Within PBEsol, rhombohedral Ba₄CaSe₅ in R3̄m, No. 166 (lattice fixed to that of Ba₄CaTe₅) (remark: without LO-TO splitting) is found to have an ω_max(Γ) of 176 cm⁻¹.
Within PBEsol, CsCl-type RuAl (remark: without LO-TO splitting) is found to have an ω_max(Γ) of 323 cm⁻¹.
Within PBEsol, rhombohedral Ga₅Al₂SbAs₆ in R3m, No. 160 (+2% uniaxial strain parallel to [112̄0]) (remark: without LO-TO splitting) is found to have an ω_max(Γ) of 366 cm⁻¹.
Within PBEsol, rhombohedral Ta₂GaC in R3m, No. 160 (remark: without LO-TO splitting) is found to have an ω_max(Γ) of 678 cm⁻¹.
monoclinic HfZr₂N in C2, No. 5 (+1% uniaxial strain parallel to [100]) was studied in PBEsol (remark: without LO-TO splitting), where its ω_max(Γ) equals 517 cm⁻¹.
monoclinic Hg₃S₂Se in C2/c, No. 15 was studied in PBEsol (remark: without LO-TO splitting), where its ω_max(Γ) equals 338 cm⁻¹.
Within r²SCAN+D3(BJ)-ATM, monoclinic AgGaSe₂O₈ in C2/m, No. 12 (-3% equibiaxial strain in (001), other strain components zero) (remark: without LO-TO splitting) is found to have an ω_max(Γ) of 978 cm⁻¹.
monoclinic Cs₃RbLi₂P₂ in Pm, No. 6 was studied in r2SCAN (remark: without LO-TO splitting), where its ω_max(Γ) equals 507 cm⁻¹.